First-principles data

compound & space group & method & resistivity times mean free path along worst axis [×10⁻¹⁶ Ω m²] \\
\hline
YPd₂Ga₄ & Pnma & r2SCAN & 40.1 \\